DFT results

formula; case; method; remark; result
a-HfO2 with OH coverage of 6.7 nm⁻²; "Br atom (bonded to Hf; accepting an H bond from O; one of 3 alike) of intact adsorbed HfBr4, coverage 0.84 × 10¹⁴ cm⁻²"; HSE06 ΔSCF on r²SCAN+rVV10 geometries; "not checked against measurements; one small patch, and a learned potential made the glass"; Br 3d5/2 binding energy shift relative to Br bonded to Hf in gas-phase HfBr4 -2.94 eV
Ir(111) (clean surface); Br atom (bonded to H, and to Ir of the surface) of intact adsorbed HBr, coverage 0.98 × 10¹⁴ cm⁻²; PBEsol ΔSCF on r²SCAN+rVV10 geometries; "not checked against measurements; at best metastable, as a reacted form is lower"; Br 3d5/2 XPS chemical shift referenced to Br bonded to H in the free HBr molecule after addition of the adsorbate-free surface's work function -1.34 eV
a-Al2O3 with OH coverage of 7.2 nm⁻²; "Br atom (bonded to Ti; accepting an H bond from O; one of 2 alike) of intact adsorbed TiBr4, coverage 0.90 × 10¹⁴ cm⁻²"; r²SCAN ΔSCF on r²SCAN+rVV10 geometries; "not checked against measurements; one small patch, and a learned potential made the glass; the surface is metastable, as it has a lower form; partly dissociated, with a bond stretched by over 18%; a bond of the surface opens"; "Br 3d5/2 binding energy shift relative to Br bonded to Ti in gas-phase TiBr4 -2.47 eV; Br 3d5/2 binding-energy shift excluding final-state relaxation, relative to Br bound to Ti in gaseous TiBr4 -1.57 eV; Br 3d5/2 final-state shift (screening part only) vs. Ti-bonded Br in TiBr4(g) -0.90 eV"
Cu(111) (clean surface); "Br atom (bonded to B, and to Cu of the surface; one of 3 alike) of intact adsorbed BBr3, coverage 1.14 × 10¹⁴ cm⁻²"; RPBE ΔSCF on r²SCAN+rVV10 geometries; "not checked against measurements; at best metastable, as a reacted form is lower"; Br 3d5/2 XPS chemical shift referenced to Br bonded to B in the free BBr3 molecule after addition of the adsorbate-free surface's work function -2.61 eV
bare (100)-oriented silicon surface with asymmetric dimers in a primitive (2×2) pattern; Br atom (bonded to Si of the surface) of reacted SiBr4 (split into Br3Si (on Si) and Br (on Si)), coverage 0.85 × 10¹⁴ cm⁻²; HSE06 ΔSCF on r²SCAN+rVV10 geometries; "not checked against measurements; other products may be lower"; Br 3d5/2 binding energy shift relative to Br bonded to Si in gas-phase SiBr4 -2.43 eV